Computed values

r2SCAN+U predicts that CoTi2O5 (cobalt titanium oxide) (Cmcm) has an electron density-of-states effective mass of 6.6 mₑ, an effective DOS N_c (T = 300 K) of 4.2e+20 cm⁻³, an energy separation to the next conduction band of the same spin of 0.00 eV, an effective mass of holes of 2.7 mₑ, a m_h* (DOS) of 3.6 mₑ and an effective density of states at the valence band edge at room temperature of 1.7e+20 cm⁻³.

DFT-r2SCAN predicts that LaCoCuGe2 (I-4m2) has a N(E_F) of 0.33 per eV per atom.

r2SCAN+U gives La4Ti5Si4O22 (C2/m) a 5d orbital population per La atom (occupied states) of 1.1, a band center ε_5d − E_VBM of occupied La states of -5.92 eV, a 4f orbital population per La atom (occupied states) of 0.2, a band center ε_4f − E_VBM of occupied La states of -4.86 eV, a 3d orbital population per Ti atom (occupied states) of 2.1 and a band center ε_3d − E_VBM of occupied Ti states of -4.28 eV.

r2SCAN+rVV10 gives CdIn2F4 (cadmium indium fluoride) (I4/mmm) an enthalpy of formation of -2.2 eV atom⁻¹.

DFT-r2SCAN predicts that the Sc-Rh compound ScRh7 (Fm-3m) has an absorptive part of the interband relative permittivity at 0.5 eV of 228, an absorptive part of the interband relative permittivity at 0.75 eV of 105, an absorptive part of the interband relative permittivity at 1 eV of 71, an absorptive part of the interband relative permittivity at 1.25 eV of 50, an absorptive part of the interband relative permittivity at 1.5 eV of 39 and an absorptive part of the interband relative permittivity at 2 eV of 23.

r2SCAN shifted to the HSE06 gap gives Cu1 Na1 S1 Se2 Zr1 (C2/m) a calculated absorption edge offset above E_g of 0.02 eV, a photon energy hν at the 10 per micron onset of direct absorption of 2.25 eV, a direct contribution to the absorption coefficient at 589 nm of 6.1 per μm and a limiting efficiency of a 0.5-micrometre-thick solar cell based on the direct absorption spectrum of 29.5 %.

DFT-r2SCAN predicts that the Ta-V compound Ta14V (P4_2/mnm) has an average QTAIM atomic volume of Ta of 18.5 Å3 and an average QTAIM atomic volume of V of 12.7 Å3.

r2SCAN+rVV10 gives Ag1 Au1 Ba1 Si1 Te4 (C2) a m_h* (14° from a*) of 0.35 mₑ, a hole effective mass at 14 degrees from the crystallographic c direction of 0.68 mₑ and a m_h* along b of 0.73 mₑ.

r2SCAN+rVV10 gives Sb1 Se4 Sn1 (C2/m) a N(E_F) of 0.32 per eV per atom.

When AlP (F-43m) is measured, the Debye temperature is 687 K (300 K). DFT-r2SCAN gives wurtzite AlP a K/μ of 1.80, a speed of longitudinal sound waves of 8.20 km s⁻¹, a S-wave velocity V_S of 4.63 km s⁻¹, a Debye sound velocity v_D of 5.15 km s⁻¹, a T_D of 559 K and a κ_ph,min of 1.3 W/(m K).

r2SCAN+rVV10 gives C14H28CdN2O12S2 (P-1) a conduction-band effective mass at 6° from [1−10] of 0.91 mₑ, a conduction-band effective mass at 20° from [11−1] of 3.0 mₑ and a conduction-band effective mass at 15° from [101] of 5.9 mₑ.

r2SCAN shifted to the HSE06 gap gives Na3LiZr2O6 (sodium lithium zirconium oxide) (C2/m) a refractive index at 589 nm normal to the ab plane of 1.81, a refractive index for 589 nm light polarised parallel to the b-axis of 1.89 and a refractive index along the a axis at 589 nm of 1.89.